Relaxed structures from a DFT study of the gas-phase protolysis Ti(CH3O)2Cl2 + CH3OH → Ti(CH3O)3Cl + HCl

They can include metastable forms and fragments. Learned potentials proposed many of the starting structures.

A free molecule (2 C, 2 Cl, 6 H, 2 O and 1 Ti atoms, singlet), relaxed in ωB97X-D3(BJ):
13
pbc="F F F"
Ti -0.022 1.252 0.023
C 0.108 -0.456 -2.444
H 1.033 -0.449 -3.043
H -0.76 -0.461 -3.122
H 0.087 -1.364 -1.819
O 0.065 0.701 -1.638
C -0.082 -0.847 2.282
H -1.009 -0.615 2.83
H -0.041 -1.929 2.077
H 0.787 -0.558 2.893
O -0.062 -0.139 1.065
Cl 1.768 2.443 0.54
Cl -1.87 2.421 0.356

The reactants' complex (3 C, 2 Cl, 10 H, 3 O and 1 Ti atoms, singlet), relaxed in ωB97X-D3(BJ):
19
pbc="F F F"
Ti -0.521 0.097 0.275
C 2.228 0.444 -0.682
H 2.469 0.492 -1.756
H 2.128 1.468 -0.287
H 3.047 -0.069 -0.153
O 1.027 -0.278 -0.503
C -0.86 3.042 0.913
H -1.195 3.123 1.96
H -1.724 3.172 0.24
H -0.114 3.826 0.71
O -0.287 1.777 0.698
Cl -2.251 0.585 -1.146
Cl -0.663 -0.774 2.347
C -0.291 -3.065 -0.289
H 0.087 -3.099 0.74
H -0.853 -3.986 -0.505
H 0.552 -2.95 -0.987
O -1.166 -1.932 -0.361
H -1.614 -1.872 -1.215
